## WNbSi4 (space group C2/m, #12)
PET-MAD-S 1.6 (machine-learned potential) results
bulk modulus: 175 GPa

## Ba2TiNbO6 (space group P4/mmm, #123), under biaxial strain of +1% in the (001) plane
PET-OMat-S (machine-learned potential) results
energy relative to the unstrained cell: 2.511 meV/atom
mean in-plane stress, positive in tension: 2.965 GPa

## GeBi3SbSe7 (space group P3m1, #156)
rVV10 results
volume: 28.5 Å³ per atom

## β-quartz silica, under biaxial strain of +2.4% in the (0001) plane
r2SCAN meta-GGA results
remark: doubtful
hole mass (harmonic mean over directions): 2.497 m_e

## Hf2ZrO6 (space group P-3m1), at 15 GPa
r2SCAN meta-GGA results
change in volume: -4.863 %

## Cd4Hg2S3Se3 (space group P3m1, #156)
DFT (PBEsol) results
energy of formation: -0.47 eV per atom

## wurtzite boron phosphide, uniaxial [11-20] strain of -1.5%
DFT (PBE) results
energy relative to the unstrained cell: 3.408 meV/atom
uniaxial stress, positive in tension: -6.154 GPa

## Zn6MoWN8 (space group Pm, #6), +1.5% (010) biaxial strain, out-of-plane dimension fixed
r2SCAN meta-GGA results
hole mass (harmonic mean over directions): 1.396 m_e
energy relative to the unstrained cell: 5.999 meV/atom
mean in-plane stress, positive in tension: 5.218 GPa

## Ba8As4OH2 (space group I4/mmm, #139)
revPBE+D3(BJ) results
mean electron mass: 0.33 electron masses

## Na2ZnSi2O6 (space group Fdd2, #43), uniaxial [010] strain of +0.75%
PET-OMat-S+D3(BJ) (machine-learned potential) results
energy relative to the unstrained cell: 0.168 meV/atom
uniaxial stress, positive in tension: 0.525 GPa

## InAl2N3 (space group Cm, #8), under biaxial strain of -1.6% in the (100) plane
DFT (PBE) results
energy relative to the unstrained cell: 6.219 meV/atom
mean in-plane stress, positive in tension: -5.026 GPa

## K4SnS4 (space group P-43m), -0.75% biaxial strain in the (001) plane
PBE0@PBE results
calculated smallest direct gap: 3.616 eV